Computed values

A silicon substitutional on bismuth (Si_Bi) (next to 3 S and 3 Te) in Bi3S4Sb3Te5 (P1) (1 out of 6) was studied in LDA (remark: doubtful: it includes the strain energy of another functional's geometry), where its substitution energy equals 0.68 eV.
Within OFR2, an arsenic substitutional on silicon (As_Si) in Ir2Si (Pnma) (1 out of 8) (remark: doubtful: it includes the strain energy of another functional's geometry) is found to have a substitution energy of 1.90 eV.
Within MACE-MPA-0 (machine-learned potential), an indium substitutional on aluminum (In_Al) in AlCuTi (Imma) (1 out of 12) is found to have a substitution energy of 1.11 eV.
An aluminum substitutional on boron (Al_B) (site 1 of 2) in B4GaP5 (Imm2) (1 out of 12) was studied in PBEsol, where its substitution energy equals 0.58 eV.
Within AM05, Ru substituting for Fe in FeCoAs (P-62m) (1 in 9) (remark: doubtful: it includes the strain energy of another functional's geometry) is found to have a substitution energy of 0.18 eV.
Within LDA, C substituting for O in Sc3SnO (Pm-3m) (1 in 8) is found to have a substitution energy of 4.36 eV.
A phosphorus substitutional on oxygen (P_O) (next to 2 Ni) in Ni2O7Y2 (Fd-3m) (1 out of 28) was studied in PBEsol, where its substitution energy equals 1.44 eV.
A nickel substitutional on zinc (Ni_Zn) (8-fold site) in GePd4SnZn2 (P4/mmm) (1 out of 8) was studied in HSE06, where its substitution energy equals 0.77 eV.
A magnesium substitutional on zirconium (Mg_Zr) in scheelite-type O4SiZr (1 out of 8) was studied in r2SCAN+D3(BJ), where its substitution energy equals 8.21 eV.
Within r2SCAN, a nickel substitutional on cobalt (Ni_Co) (13-fold site) in Co2Ti3 (P4/mmm) (1 out of 16) (remark: doubtful) is found to have a substitution energy of 0.15 eV.
A chromium substitutional on rhenium (Cr_Re) in Li2O3Re (R-3c) (1 out of 8) was studied in r2SCAN+rVV10, where its substitution energy equals -3.53 eV.
A cobalt substitutional on ruthenium (Co_Ru) in B2 AlRu (Pm-3m) (1 out of 16) was studied in optB86b-vdW (remark: doubtful: it includes the strain energy of another functional's geometry), where its substitution energy equals 0.06 eV.
Within r2SCAN+SOC, In substituting for Au in Sr3Au2 (R-3) (1 in 12) (remark: doubtful: it includes the strain energy of another functional's geometry) is found to have a substitution energy of 0.94 eV.
A gallium substitutional on aluminum (Ga_Al) in AlCu4Sc (F-43m) (1 out of 4) was studied in GAM, where its substitution energy equals -0.33 eV.
Bi substituting for Ti (next to 3 C and 1 N) in Ti8C3N2 (C2/m) (1 in 16) was studied in HSE06 (remark: doubtful: it includes the strain energy of another functional's geometry), where its substitution energy equals 6.48 eV.
Within HSE06, Bi substituting for W in Nb3WMo4 (P4/mmm) (1 in 4) is found to have a substitution energy of 2.96 eV.